Relaxed structures from a DFT study of these cases:
- dicarbonyl(cyclopentadienyl)cobalt adsorbed on a full inhibitor layer of bis(dimethylamino)dimethylsilane (bound by SiMe2(NMe2)2 + H* → SiC4H12N* + C2H7N; 2.1 per nm²) on amorphous SiO2 with 4.1 OH per nm²
- the reaction [C4H12NSi]* + CoCp(CO)2 → [C4H12NSi]Co(C5H5)(CO)* + CO (CoCp(CO)2 = dicarbonyl(cyclopentadienyl)cobalt) at a full inhibitor layer of bis(dimethylamino)dimethylsilane (bound by SiMe2(NMe2)2 + H* → SiC4H12N* + C2H7N; 2.1 per nm²) on amorphous SiO2 with 4.1 OH per nm²
- the reaction CoCp(CO)2 → Co(C5H5)(CO)* + CO (CoCp(CO)2 = dicarbonyl(cyclopentadienyl)cobalt) at a full inhibitor layer of bis(dimethylamino)dimethylsilane (bound by SiMe2(NMe2)2 + H* → SiC4H12N* + C2H7N; 2.1 per nm²) on amorphous SiO2 with 4.1 OH per nm²
- the reaction O-H* + CoCp(CO)2 → O-Co(CO)2* + CpH (CoCp(CO)2 = dicarbonyl(cyclopentadienyl)cobalt) at a full inhibitor layer of bis(dimethylamino)dimethylsilane (bound by SiMe2(NMe2)2 + H* → SiC4H12N* + C2H7N; 2.1 per nm²) on amorphous SiO2 with 4.1 OH per nm²
- dicarbonyl(cyclopentadienyl)cobalt adsorbed on a full inhibitor layer of bis(dimethylamino)dimethylsilane (bound by SiMe2(NMe2)2 + H* → SiC4H12N* + C2H7N; 2.1 per nm²), less one molecule per cell, on amorphous SiO2 with 4.1 OH per nm²
- the reaction [C4H12NSi]* + CoCp(CO)2 → [C4H12NSi]Co(C5H5)(CO)* + CO (CoCp(CO)2 = dicarbonyl(cyclopentadienyl)cobalt) at a full inhibitor layer of bis(dimethylamino)dimethylsilane (bound by SiMe2(NMe2)2 + H* → SiC4H12N* + C2H7N; 2.1 per nm²), less one molecule per cell, on amorphous SiO2 with 4.1 OH per nm²
- the reaction O-H* + CoCp(CO)2 → O-Co(CO)2* + CpH (CoCp(CO)2 = dicarbonyl(cyclopentadienyl)cobalt) at a full inhibitor layer of bis(dimethylamino)dimethylsilane (bound by SiMe2(NMe2)2 + H* → SiC4H12N* + C2H7N; 2.1 per nm²), less one molecule per cell, on amorphous SiO2 with 4.1 OH per nm²
- the reaction CoCp(CO)2 → Co(C5H5)(CO)* + CO (CoCp(CO)2 = dicarbonyl(cyclopentadienyl)cobalt) at a full inhibitor layer of bis(dimethylamino)dimethylsilane (bound by SiMe2(NMe2)2 + H* → SiC4H12N* + C2H7N; 2.1 per nm²), less one molecule per cell, on amorphous SiO2 with 4.1 OH per nm²

They can include metastable forms and reference structures, such as a clean host or a free molecule. Learned potentials proposed many of the starting structures, and made any amorphous part.

A slab (C8H34N2O60Si31), relaxed in r2SCAN+rVV10 with the first 34 atoms held:
135
Lattice="12.0481 0 0 -0.1842 12.0409 0 0 0 27.5" pbc="T T F"
H 6.495 8.504 6
H 1.397 2.37 6.221
H 5.891 4.253 6.189
H 11.44 11.547 6.235
O 0.269 11.591 6.618
O 0.771 2.226 6.933
O 8.161 3.645 7.092
H 10.633 4.226 7.212
Si 6.606 3.958 7.436
Si 6.571 8.685 7.449
Si 0.771 0.764 7.654
O 7.192 10.182 7.743
H 2.94 4.14 7.884
Si 9.444 3.98 8.027
O 5.941 2.668 8.148
O 7.549 7.546 8.092
O 5.076 8.57 8.086
O 2.237 0.405 8.21
O 6.488 5.182 8.481
O 9.145 0.083 8.704
O 11.695 0.874 8.784
O 9.067 5.368 8.81
O 3.884 10.753 8.875
O 9.703 2.679 8.951
Si 7.654 6.183 8.968
Si 7.948 10.878 9
Si 3.326 0.06 9.347
Si 10.2 1.178 9.301
Si 4.285 9.267 9.312
O 8.806 9.659 9.647
O 2.968 8.441 9.835
O 6.863 11.426 10.101
O 5.329 9.28 10.562
O 2.308 11.819 10.685
Si 3.023 4.295 9.33
O 3.016 5.889 9.471
O 4.472 1.163 9.661
Si 5.367 2.512 9.663
O 4.392 3.746 9.992
O 1.815 3.583 10.145
O 7.315 6.456 10.522
Si 2.85 7.024 10.578
O 6.557 2.618 10.775
O 10.341 1.078 10.899
Si 9.188 9.484 11.222
O 1.403 6.797 11.278
O 11.739 3.261 11.53
O 10.657 10.035 11.523
O 4.129 7.036 11.588
Si 1.308 3.308 11.661
O 9.011 7.97 11.733
Si 7.089 11.489 11.708
O 9.061 3.161 11.835
Si 10.484 2.326 11.917
Si 4.968 8.402 11.92
O 7.971 0.852 12.036
Si 7.6 2.415 11.997
Si 7.665 7.092 11.962
Si 2.003 0.281 12.141
O 8.143 10.344 12.109
O 1.962 1.918 12.22
O 0.317 11.812 12.365
O 6.406 7.97 12.516
O 1.7 4.578 12.626
Si 1.167 6.122 12.74
O 5.845 11.357 12.73
Si 11.403 10.617 12.837
O 3.99 9.262 12.87
O 7.973 5.973 13.063
O 11.708 6.12 13.347
O 2.745 11.611 13.267
O 10.763 1.819 13.403
O 0.221 9.357 13.366
O 7.06 2.774 13.476
H 9.301 3.864 13.576
O 1.934 7.178 13.726
O 10.349 11.263 13.908
Si 3.367 10.279 13.969
Si 1.138 8.471 14.369
H 7.972 10.359 14.404
Si 5.947 11.321 14.389
Si 10.312 0.738 14.531
O 9.298 4.221 14.475
Si 8.582 5.675 14.533
O 8.753 1.076 14.824
Si 7.36 1.922 14.864
Si 11.312 6.457 14.916
O 9.725 6.765 14.946
O 2.279 9.488 14.888
O 7.134 10.34 14.879
O 4.558 10.725 14.949
O 6.22 0.779 14.954
H 1.489 2.827 15.069
H 4.58 6.432 15.203
H 5.447 7.968 15.153
H 2.531 4.226 15.335
O 0.096 7.785 15.41
O 7.44 5.634 15.657
O 11.233 0.852 15.828
C 1.914 3.477 15.838
C 5.075 7.186 15.821
O 11.689 5.225 15.86
H 7.291 3.819 16.041
O 7.194 2.86 16.154
H 11.327 1.732 16.303
H 2.58 2.872 16.456
H 4.329 7.645 16.474
H 7.873 8.54 16.654
Si 0.566 4.279 16.823
Si 6.519 6.505 16.762
H 9.746 4.02 17.025
H 4.118 5.052 17.164
N 11.551 3.019 17.424
C 7.624 7.828 17.444
H 5.034 3.59 17.575
C 10.189 3.404 17.804
H 1.819 6.156 17.825
H 8.563 7.431 17.836
H 9.569 2.51 17.913
C 4.811 4.62 17.885
N 6.012 5.427 17.985
H 1.12 1.881 18.168
C 1.199 5.342 18.21
H 7.125 8.381 18.243
C 0.109 2.171 18.458
H 11.572 1.256 18.572
H 7.254 3.879 18.729
H 10.165 3.953 18.757
H 0.368 5.795 18.757
H 4.301 4.579 18.856
H 1.803 4.775 18.92
C 6.943 4.905 18.969
H 7.836 5.528 19.023
H 0.153 2.676 19.432
H 6.485 4.892 19.965

A slab (C15CoH39N2O62Si31), relaxed in r2SCAN+rVV10 with the first 34 atoms held:
150
Lattice="12.0481 0 0 -0.1842 12.0409 0 0 0 32.5" pbc="T T F"
H 6.495 8.504 6
H 1.397 2.37 6.221
H 5.891 4.253 6.189
H 11.44 11.547 6.236
O 0.269 11.591 6.618
O 0.771 2.226 6.933
O 8.161 3.645 7.092
H 10.633 4.226 7.212
Si 6.606 3.958 7.436
Si 6.571 8.685 7.449
Si 0.771 0.764 7.654
O 7.192 10.182 7.744
H 2.94 4.14 7.884
Si 9.444 3.98 8.027
O 5.941 2.668 8.148
O 7.549 7.546 8.092
O 5.076 8.57 8.086
O 2.237 0.405 8.21
O 6.488 5.182 8.481
O 9.145 0.083 8.704
O 11.695 0.874 8.784
O 9.067 5.368 8.81
O 3.884 10.753 8.875
O 9.703 2.679 8.951
Si 7.654 6.183 8.968
Si 7.948 10.878 9.001
Si 3.326 0.06 9.347
Si 10.2 1.178 9.301
Si 4.285 9.267 9.312
O 8.806 9.659 9.647
O 2.968 8.441 9.835
O 6.863 11.426 10.101
O 5.329 9.28 10.562
O 2.308 11.819 10.685
Si 3.025 4.293 9.33
O 3.023 5.888 9.467
O 4.473 1.162 9.66
Si 5.368 2.51 9.662
O 4.394 3.744 9.993
O 1.816 3.578 10.142
O 7.327 6.439 10.532
Si 2.853 7.021 10.574
O 6.564 2.614 10.766
O 10.348 1.089 10.899
Si 9.185 9.478 11.224
O 1.406 6.786 11.273
O 11.744 3.273 11.538
O 10.657 10.023 11.529
O 4.13 7.037 11.587
Si 1.315 3.306 11.661
O 9.011 7.962 11.735
Si 7.091 11.491 11.707
O 9.062 3.17 11.835
Si 10.487 2.338 11.918
Si 4.966 8.405 11.917
O 7.982 0.853 12.032
Si 7.604 2.415 11.989
Si 7.665 7.086 11.971
Si 1.997 0.275 12.141
O 8.138 10.34 12.106
O 1.956 1.912 12.218
O 0.314 11.8 12.368
O 6.409 7.979 12.5
O 1.732 4.571 12.621
Si 1.192 6.113 12.739
O 5.842 11.374 12.725
Si 11.392 10.612 12.845
O 3.994 9.267 12.869
O 7.942 5.997 13.115
O 2.741 11.609 13.267
O 10.758 1.83 13.406
O 11.74 6.086 13.357
O 0.203 9.354 13.397
O 7.05 2.776 13.46
H 9.267 3.875 13.63
O 1.951 7.187 13.712
O 10.324 11.269 13.894
Si 3.369 10.282 13.969
Si 1.146 8.465 14.374
H 7.991 10.423 14.443
Si 5.943 11.341 14.383
Si 10.305 0.745 14.528
O 9.215 4.215 14.533
Si 8.569 5.704 14.582
O 8.748 1.099 14.829
H 5.826 7.932 14.783
Si 7.351 1.938 14.855
Si 11.343 6.427 14.923
O 9.764 6.758 14.918
O 2.288 9.483 14.889
O 7.132 10.365 14.872
O 4.556 10.741 14.946
O 6.211 0.797 14.952
H 1.661 2.911 15.122
H 4.676 6.74 15.381
O 0.133 7.748 15.423
H 2.591 4.37 15.469
C 5.354 7.54 15.687
O 11.238 0.834 15.816
O 7.482 5.741 15.772
C 2.001 3.57 15.925
O 11.687 5.188 15.871
H 7.323 3.836 16.02
O 7.15 2.89 16.133
H 4.783 8.35 16.132
H 8.568 8.449 16.195
H 11.362 1.711 16.3
H 2.676 2.996 16.565
Si 6.741 6.928 16.745
Si 0.566 4.271 16.864
H 9.765 3.925 17.022
C 8.059 8.171 17.119
H 5.313 4.281 17.228
N 11.589 2.954 17.408
H 4.201 5.659 17.42
H 7.626 9.066 17.56
H 3.305 7.64 17.691
C 10.218 3.304 17.793
H 8.811 7.784 17.809
H 9.618 2.393 17.884
C 5.013 5.106 17.883
H 4.717 9.901 17.927
H 1.577 6.237 17.962
H 1.182 1.84 18.139
H 7.411 4.276 18.174
N 6.16 6.002 18.162
C 1.093 5.32 18.3
C 0.166 2.107 18.435
H 11.647 1.179 18.538
C 3.737 8.01 18.609
C 4.493 9.204 18.72
H 10.18 3.834 18.754
H 4.655 4.695 18.829
C 7.224 5.168 18.777
H 1.795 4.788 18.946
H 0.236 5.617 18.911
H 8.146 5.739 18.871
H 0.199 2.602 19.413
Co 5.642 7.557 19.355
H 6.906 4.866 19.776
C 3.595 7.403 19.901
H 3.038 6.509 20.131
C 7.152 7.684 20.115
C 4.893 9.3 20.079
H 5.513 10.073 20.506
O 8.168 7.826 20.662
C 4.323 8.194 20.808
H 4.451 8.007 21.863
O 8.42 10.037 25.59
C 8.859 10.1 26.624

A slab (C14CoH39N2O61Si31), relaxed in r2SCAN+rVV10 with the first 34 atoms held:
148
Lattice="12.0481 0 0 -0.1842 12.0409 0 0 0 32.5" pbc="T T F"
H 6.495 8.504 6
H 1.397 2.37 6.221
H 5.891 4.253 6.189
H 11.44 11.547 6.236
O 0.269 11.591 6.618
O 0.771 2.226 6.933
O 8.161 3.645 7.092
H 10.633 4.226 7.212
Si 6.606 3.958 7.436
Si 6.571 8.685 7.449
Si 0.771 0.764 7.654
O 7.192 10.182 7.744
H 2.94 4.14 7.884
Si 9.444 3.98 8.027
O 5.941 2.668 8.148
O 7.549 7.546 8.092
O 5.076 8.57 8.086
O 2.237 0.405 8.21
O 6.488 5.182 8.481
O 9.145 0.083 8.704
O 11.695 0.874 8.784
O 9.067 5.368 8.81
O 3.884 10.753 8.875
O 9.703 2.679 8.951
Si 7.654 6.183 8.968
Si 7.948 10.878 9.001
Si 3.326 0.06 9.347
Si 10.2 1.178 9.301
Si 4.285 9.267 9.312
O 8.806 9.659 9.647
O 2.968 8.441 9.835
O 6.863 11.426 10.101
O 5.329 9.28 10.562
O 2.308 11.819 10.685
Si 3.025 4.293 9.33
O 3.023 5.888 9.467
O 4.473 1.162 9.66
Si 5.368 2.51 9.662
O 4.394 3.744 9.993
O 1.816 3.578 10.142
O 7.327 6.439 10.532
Si 2.853 7.021 10.574
O 6.564 2.614 10.766
O 10.348 1.089 10.899
Si 9.185 9.478 11.224
O 1.406 6.787 11.273
O 11.744 3.273 11.537
O 10.656 10.023 11.529
O 4.13 7.037 11.587
Si 1.315 3.306 11.66
O 9.011 7.962 11.736
Si 7.092 11.491 11.708
O 9.062 3.171 11.835
Si 10.487 2.338 11.918
Si 4.966 8.405 11.918
O 7.982 0.853 12.032
Si 7.605 2.415 11.989
Si 7.666 7.086 11.971
Si 1.997 0.276 12.141
O 8.138 10.34 12.106
O 1.957 1.912 12.218
O 0.314 11.801 12.368
O 6.409 7.979 12.5
O 1.732 4.572 12.62
Si 1.192 6.113 12.739
O 5.842 11.374 12.725
Si 11.392 10.613 12.846
O 3.995 9.267 12.87
O 7.943 5.997 13.115
O 2.741 11.609 13.266
O 10.759 1.831 13.406
O 11.74 6.086 13.357
O 0.204 9.355 13.397
O 7.05 2.776 13.46
H 9.267 3.875 13.631
O 1.951 7.187 13.712
O 10.324 11.27 13.895
Si 3.369 10.282 13.969
Si 1.145 8.465 14.374
H 7.993 10.427 14.45
Si 5.943 11.341 14.383
Si 10.306 0.746 14.529
O 9.215 4.215 14.534
Si 8.569 5.704 14.582
O 8.748 1.099 14.829
H 5.824 7.932 14.788
Si 7.351 1.938 14.855
Si 11.343 6.428 14.923
O 9.764 6.758 14.918
O 2.289 9.483 14.889
O 7.131 10.365 14.874
O 4.556 10.742 14.946
O 6.212 0.797 14.952
H 1.663 2.913 15.118
H 4.672 6.746 15.394
O 0.133 7.748 15.423
H 2.592 4.372 15.464
C 5.355 7.544 15.695
O 11.239 0.835 15.816
O 7.481 5.742 15.772
C 2.003 3.572 15.921
O 11.688 5.189 15.871
H 7.323 3.837 16.02
O 7.15 2.891 16.133
H 4.789 8.357 16.141
H 8.57 8.45 16.196
H 11.364 1.712 16.3
H 2.679 2.998 16.56
Si 6.743 6.928 16.749
Si 0.569 4.272 16.863
H 9.768 3.924 17.024
C 8.063 8.17 17.121
H 5.313 4.283 17.229
N 11.593 2.955 17.408
H 4.204 5.662 17.431
H 7.631 9.064 17.565
H 3.313 7.648 17.7
C 10.223 3.304 17.795
H 8.817 7.782 17.809
H 9.624 2.393 17.887
C 5.017 5.106 17.888
H 4.728 9.905 17.949
H 1.587 6.237 17.957
H 1.188 1.842 18.137
H 7.414 4.273 18.17
N 6.166 6.001 18.165
C 1.099 5.322 18.297
C 0.172 2.108 18.434
H 11.654 1.18 18.538
C 3.746 8.012 18.62
C 4.503 9.204 18.738
H 10.186 3.835 18.756
H 4.663 4.692 18.835
C 7.231 5.165 18.776
H 1.8 4.789 18.944
H 0.244 5.624 18.907
H 8.154 5.734 18.866
H 0.207 2.603 19.412
Co 5.651 7.554 19.364
H 6.916 4.862 19.775
C 3.604 7.397 19.909
H 3.046 6.503 20.133
C 7.163 7.681 20.119
C 4.904 9.292 20.098
H 5.524 10.063 20.529
O 8.18 7.825 20.664
C 4.332 8.182 20.821
H 4.46 7.99 21.875

A slab (C15CoH39N2O62Si31), relaxed in r2SCAN+rVV10 with the first 34 atoms held:
150
Lattice="12.0481 0 0 -0.1842 12.0409 0 0 0 32.5" pbc="T T F"
H 6.495 8.504 6
H 1.397 2.37 6.221
H 5.891 4.253 6.189
H 11.44 11.547 6.236
O 0.269 11.591 6.618
O 0.771 2.226 6.933
O 8.161 3.645 7.092
H 10.633 4.226 7.212
Si 6.606 3.958 7.436
Si 6.571 8.685 7.449
Si 0.771 0.764 7.654
O 7.192 10.182 7.744
H 2.94 4.14 7.884
Si 9.444 3.98 8.027
O 5.941 2.668 8.148
O 7.549 7.546 8.092
O 5.076 8.57 8.086
O 2.237 0.405 8.21
O 6.488 5.182 8.481
O 9.145 0.083 8.704
O 11.695 0.874 8.784
O 9.067 5.368 8.81
O 3.884 10.753 8.875
O 9.703 2.679 8.951
Si 7.654 6.183 8.968
Si 7.948 10.878 9.001
Si 3.326 0.06 9.347
Si 10.2 1.178 9.301
Si 4.285 9.267 9.312
O 8.806 9.659 9.647
O 2.968 8.441 9.835
O 6.863 11.426 10.101
O 5.329 9.28 10.562
O 2.308 11.819 10.685
Si 3.024 4.293 9.33
O 3.02 5.889 9.468
O 4.472 1.163 9.66
Si 5.367 2.511 9.662
O 4.394 3.745 9.992
O 1.817 3.579 10.144
O 7.329 6.437 10.533
Si 2.852 7.022 10.575
O 6.564 2.615 10.765
O 10.348 1.088 10.899
Si 9.187 9.479 11.224
O 1.406 6.788 11.278
O 11.744 3.273 11.538
O 10.658 10.025 11.53
O 4.13 7.036 11.587
Si 1.316 3.307 11.662
O 9.014 7.962 11.733
Si 7.093 11.49 11.707
O 9.062 3.171 11.833
Si 10.487 2.338 11.918
Si 4.966 8.405 11.917
O 7.98 0.854 12.031
Si 7.605 2.416 11.987
Si 7.667 7.088 11.971
Si 2 0.276 12.142
O 8.141 10.341 12.105
O 1.958 1.912 12.219
O 0.317 11.8 12.372
O 6.411 7.982 12.495
O 1.731 4.572 12.624
Si 1.191 6.113 12.744
O 5.844 11.369 12.725
Si 11.394 10.613 12.847
O 3.992 9.266 12.867
O 7.943 6.002 13.118
O 2.746 11.61 13.267
O 10.758 1.831 13.406
O 11.74 6.087 13.365
O 0.203 9.354 13.399
O 7.051 2.778 13.459
H 9.269 3.88 13.623
O 1.951 7.187 13.716
O 10.327 11.271 13.898
Si 3.37 10.281 13.968
Si 1.145 8.466 14.377
Si 5.945 11.339 14.383
Si 10.306 0.747 14.53
O 9.225 4.219 14.527
H 8.005 10.448 14.477
Si 8.573 5.705 14.583
O 8.745 1.093 14.825
H 5.851 8.022 14.785
O 6.209 0.797 14.947
Si 7.35 1.936 14.851
Si 11.341 6.431 14.931
O 9.762 6.764 14.925
O 2.289 9.484 14.889
O 7.134 10.364 14.877
O 4.561 10.732 14.945
H 4.809 6.647 15.146
H 1.643 2.909 15.15
O 0.134 7.751 15.428
H 2.579 4.364 15.498
C 5.347 7.487 15.592
O 11.232 0.842 15.821
O 7.486 5.729 15.774
O 11.682 5.194 15.882
C 1.985 3.566 15.953
H 7.326 3.834 16.016
H 4.636 8.175 16.038
O 7.153 2.888 16.129
H 11.347 1.719 16.31
H 8.553 8.428 16.273
H 2.655 2.99 16.595
Si 6.695 6.905 16.715
Si 0.548 4.273 16.885
H 9.745 3.942 17.026
H 5.219 4.288 17.151
C 7.985 8.152 17.163
H 4.123 5.681 17.309
N 11.561 2.96 17.42
H 3.214 7.63 17.602
H 7.529 9.05 17.577
H 4.797 9.793 17.624
C 10.189 3.315 17.797
C 4.908 5.114 17.8
H 9.584 2.408 17.88
H 8.69 7.763 17.901
H 1.536 6.247 17.986
H 7.301 4.261 18.125
N 6.059 5.995 18.116
H 1.146 1.842 18.165
C 1.061 5.325 18.325
C 0.129 2.113 18.453
C 3.661 8.063 18.484
C 4.511 9.205 18.482
H 11.606 1.188 18.555
H 4.518 4.706 18.733
C 7.104 5.14 18.743
H 10.148 3.842 18.76
H 0.197 5.615 18.929
H 8.026 5.704 18.871
H 1.767 4.805 18.976
Co 5.512 7.537 19.33
H 0.158 2.611 19.43
H 6.754 4.814 19.721
C 3.446 7.615 19.823
C 4.897 9.417 19.827
H 2.801 6.808 20.132
C 6.95 7.543 20.231
H 5.571 10.181 20.184
C 4.239 8.435 20.654
O 7.913 7.612 20.875
C 4.853 5.209 21.51
H 4.343 8.351 21.724
O 4.633 5.686 22.512
